L21 Rh2NiSn, rhodium-site palladium, 1 in 16; DFT (PBEsol); unit cell dimension a: 6.112 Å; mean distance between the dopant and its 8 nearest neighbours: 2.654 Å; relative change in volume per atom: 0.223 %
Al4Hf2NbC6 (space group R-3m), V substituting for Hf, 1 in 8; r2SCAN meta-GGA; unit cell dimension a: 3.280 Å; c lattice constant: 48.37 Å; mean distance between the dopant and its 6 nearest neighbours: 2.277 Å; relative change in volume per atom: -1.003 %
GeS (space group R3m), O substituting for S, 1 in 16; DFT (PBEsol); unit cell dimension a: 3.734 Å; c lattice constant: 9.485 Å; mean distance between the dopant and its 6 nearest neighbours: 2.667 Å; relative change in volume per atom: -0.654 %
yttrium scandium indium nitride (Y2Sc2InN5) (space group No. 5); HSE06 hybrid DFT; unit cell dimension a: 5.705 Å; length of lattice vector b: 16.66 Å; c lattice constant: 5.738 Å; crystallographic density D_x: 5.846 g cm⁻³; nearest-neighbor distance averaged over all atoms: 2.290 Å; angle β between the conventional lattice vectors a and c: 109.5 °
yttrium zinc germanide (Y2Zn6Ge3) (space group No. 157); r2SCAN meta-GGA; unit cell dimension a: 7.526 Å; c lattice constant: 3.990 Å
intermetallic Mg6YTi (space group No. 123), yttrium-site lanthanum, 1 in 4; DFT (PBEsol); unit cell dimension a: 6.465 Å; c lattice constant: 4.360 Å; mean distance between the dopant and its 12 nearest neighbours: 3.278 Å; relative change in volume per atom: 1.295 %
Hf2Pt9Pd (space group P4/mmm); r2SCAN meta-GGA; unit cell dimension a: 3.979 Å; c lattice constant: 11.97 Å
intermetallic Mn3Sn (space group No. 194), tin-site arsenic, 1 in 6; DFT (PBEsol); unit cell dimension a: 5.318 Å; c lattice constant: 4.228 Å; mean distance between the dopant and its 12 nearest neighbours: 2.620 Å; relative change in volume per atom: -2.245 %